Computed values

Crystal  System  Functional  d_mean(Te–O_alc) [Å]  Mean bond length ⟨Te–OH⟩ [Å]  Number of hydrogen bonds accepted from the solute by outer-shell water molecules  no. of H-bonds accepted from outer H₂O
aqueous [Te(C4H3O6)(OH)4]⁻  octahedral, singlet, ligand bound by 2 alcohol O, protonated at carboxyl O; ligand, in any protonation state: L-tartrate  B3LYP-D4/C-PCM with 12 explicit outer waters  2.022  1.955  3  10